Simulation summary

- AlGaIn2O6 (space group R3, rhombohedral): DFT-LDA computed bandgap 2.26 eV
- 3R-MoS2 (space group R3m), -1% uniaxial strain along [0001]: DFT-LDA computed bandgap 0.63 eV